First-principles data

- interstitial F in non-crystalline Ga-Zn oxide of metal ratio Ga:Zn = 5:1, Fermi level at the conduction band minimum, against ½F2: HISS (remark: a learned potential made the glass; not checked against measurements) formation energy spread (1σ) over sites at charge -1 0.18 eV
- interstitial Cl in amorphous Ga-Zn oxide (Ga:Zn = 1:1), Fermi level at the conduction band minimum, against ½Cl2: r²SCAN (remark: a learned potential made the glass; not checked against measurements) formation energy spread (1σ) over sites at charge -1 0.48 eV